Computed values

DFT (r2SCAN) gives Hf6Pd16Ga7 intermetallic (No. 225) a formation energy of -0.74 eV/atom.